DFT results

r2SCAN run on YMg9 (P-6m2, no. 187) finished: energy above competing phases = 67 meV/atom
PBEsol run on Sc2PbC (R-3m, no. 166) finished: formation energy = -0.66 eV/atom
r2SCAN+rVV10 run on Ag2GaVO2(AsO4)2 (Pna2_1, no. 33) finished: volume = 12.8 Å³/atom
r2SCAN+rVV10 run on CsAu2Cd2 (I4/mmm, no. 139), (105) surface plane finished: work function = 3.05 eV
r2SCAN+U run on Cu2TiTa3O11 (Cc) finished: computed least direct gap = 0.50 eV
r2SCAN+rVV10 run on Bi2CuSbSe5 (Pnma) finished: formation energy = -0.29 eV/atom
r2SCAN run on TiNi3 (P6_3/mmc, no. 194), (20-21) surface plane, non-spin-polarized finished: surface energy = 2.64 J/m2
r2SCAN run on LaGaO (P4/nmm, no. 129) finished: net magnetic moment = 0.00 μB/atom
HSE06 with spin-orbit coupling where it matters, at 300 K run on BaSnO2 (Cc, no. 9) finished: density-of-states mass of the holes in HSE06 = 1.07 mₑ
r2SCAN+rVV10 run on Sc2Cd2O (P-3m1, no. 164), (0001) surface plane finished: work function = 4.10 eV
r2SCAN run on Mo2Mn3Ge3 (P6_3/mcm, no. 193) finished: shear modulus = 61 GPa, Young's modulus = 160 GPa
PBEsol+U run on CrNbO4 (C2/m, no. 12) (remark: without LO-TO splitting) finished: highest zone-center phonon frequency = 884 cm-1
r2SCAN with the gap of HSE06, with independent particles run on Be2Si3CN4 (Cmc2_1, no. 36) finished: highest principal long-wave refractive index = 2.16, energy of the single oscillator that stands for its dispersion = 10.3 eV
r2SCAN run on Co2Fe4TeSe5 (P-6m2, no. 187), (11-21) surface plane finished: surface energy = 0.50 J/m2
r2SCAN run on MgCdZnAs2 (I4_1/acd, no. 142), (001) surface plane finished: surface energy = 0.59 J/m2
HSE06 run on α-Mg3Bi2 (P-3m1, no. 164) (remark: without spin-orbit coupling) finished: computed band gap = 0.22 eV; vs lab value: Mg3Bi2 (amorphous): optical gap 0.42 eV (film, annealed at 200 K, 40.4 at.% Bi, optical absorption)